DFT results

We ran HSEsol on the (11-20) facet of Ti4CP2N (P-3m1) (4.7-Å-thick slab) and found that its WF is 4.11 eV. When a neutral yttrium-site vacancy (V(Y)) (next to 12 Ni and 4 Y) in Ni8Y3Mg (Cm) (36 atoms per supercell) is calculated with DFT (LDA), the electronic DOS in a window of about ±0.4 eV centered on the Fermi energy is 0.890 states/eV per atom. We ran BEEF-vdW on the (1 0 0) facet of Ga3Fe7 (C2/m) (12.7-Å-thick slab) and found that its WF is 4.47 eV. We ran DFT-r2SCAN on a gallium substitutional on tin (Ga(Sn)) in SnCaF6 (Fm-3m) (1 out of 4) and found that its substitution energy is 3.46 eV. When AgCuPd3Sb (Pm) is calculated with DFT-PBEsol, the density is 11.04 g/cc, the avg. NN distance rNN is 2.707 Å, the mean interatomic distance between silver and its 12 nearest neighbouring atoms is 2.800 Å and the mean interatomic distance between copper and its 12 nearest neighbouring atoms is 2.769 Å. We ran DFT-r2SCAN on the (001) surface of TaRh2 (Pnma) (16.5 Å film) and found that its WF is 4.23 eV. When a scandium substitutional on strontium (Sc(Sr)) in TiSr6O8 (Fm-3m) (1 out of 12) is calculated with DD-r2SCANH (remark: doubtful: the run may have ended in a false, metastable or unconverged electronic or spin state), the calculated width of the largest electronic gap close to EF is 5.262 eV, the calculated gap between the highest occupied and lowest unoccupied levels is 0.000 eV, the net spin magnetisation per cell is 0.000 μB and the largest atomic spin magnetic moment is 0.134 μB. When a neutral lanthanum-on-indium antisite defect (La(In)) in InLa2Si2 (P4/mbm) (30-atom host supercell, chemical potentials taken from the elemental phases) is calculated with optB86b-vdW (remark: doubtful: it includes the strain energy of another functional's geometry), the E_f is 0.13 eV. When Ti2Ta5 (I4/mmm) is calculated with BEEF-vdW, the electronic DOS in a window of about ±0.4 eV centered on the Fermi energy is 1.593 states/eV per atom. We ran PET-OMAD-S (machine-learned potential) on a neutral aluminum-site vacancy (V(Al)) (site 2 of 4) in Al4RuTaTi2 (Pmm2) (32-atom host supercell, chemical potentials taken from the elemental phases) and found that its E_f is 2.43 eV. When Pd9Co19Fe2 (P-62m) (intermediate pair configuration) is calculated with DFT-r2SCAN, the electronic DOS in a window of about ±0.4 eV centered on the Fermi energy is 0.836 states/eV per atom, the spin polarization P close to the Fermi level is -68.00 %, the net spin magnetisation per cell is 44.17 μB, the largest atomic spin magnetic moment is 3.229 μB and the pair binding energy (negative = bound) is -0.009 eV. When a calcium substitutional on yttrium (Ca(Y)) in Al3IrY2 (P63/mmc) (1 out of 12) is calculated with MS-B86bl, the electronic DOS in a window of about ±0.4 eV centered on the Fermi energy is 0.467 states/eV per atom. We ran DFT-r2SCAN on a copper substitutional on gold (Cu(Au)) (next to 12 Au) in Au3Ni (P4/mmm) (1 out of 24) and found that its unit-cell edge length a is 2.911 Å, its cell length c is 7.346 Å, its mean dopant-site bond length (CN = 12) is 2.862 Å and its change in average atomic volume is -1.037 %. We ran DFT-PBEsol on Fe3HoBC (P63/mmc) and found that its formation energy per atom is -0.31 eV per atom. When a neutral ruthenium-on-rhodium antisite defect (Ru(Rh)) in Pt6RhRu (P4/mmm) (32 atoms per supercell) is calculated with DFT-HSE06, the electronic DOS in a window of about ±0.4 eV centered on the Fermi energy is 1.035 states/eV per atom. When the (0 0 1) facet of ordered Si0.5Sn0.5 (Fmmm) (slab thickness 16.4 Å, H-passivated) is calculated with DFT-PBEsol, the electronic DOS in a window of about ±0.2 eV centered on the Fermi energy is 0.060 states/eV per atom and the surface energy γ relative to the bulk crystal and gas-phase H2 is 0.738 J m⁻². When Ru4WTi3 (R-3m) is calculated with HSE12s, the calculated E_gap is 0.00 eV. We ran DFT-PBEsol on the (11-20) facet of Ga2Pd2LaBa (P-3m1) (9.0-Å-thick slab) and found that its calculated E_gap is 0.00 eV. We ran DFT (LDA) on a cadmium substitutional on aluminum (Cd(Al)) in AlAg4Mg3 (R-3m) (1 out of 4) (remark: doubtful: it includes the strain energy of another functional's geometry) and found that its substitution energy is 0.16 eV. We ran DFT-HSE06 on the (10-10) facet of Sn2RuLa6 (P-62m) (7.3-Å-thick slab) and found that its calculated E_gap is 0.00 eV. We ran DFT-PBEsol on Cd7S4Se3 (R3m) and found that its unit-cell edge length a is 4.194 Å and its cell length c is 72.03 Å. We ran DFT-r2SCAN on the (10-10) facet of In3Pt2RhLa3 (P-62m) (19.9-Å-thick slab) and found that its avg. NN distance rNN is 2.889 Å, its slab thickness between the outermost nuclei is 18.48 Å and its min. internuclear distance is 2.751 Å. We ran DFT-HSE06 on the (1 1 0) facet of Ga5FeRu4 (P4/mmm) (6.3-Å-thick slab) (remark: doubtful) and found that its WF is 4.76 eV. We ran DFT-r2SCAN on a neutral ruthenium-site vacancy (V(Ru)) (next to 2 Nb and 6 Ti) in Ru6NbTa2Ti3 (P4mm) (24 atoms per supercell) and found that its electronic DOS in a window of about ±0.4 eV centered on the Fermi energy is 0.678 states/eV per atom.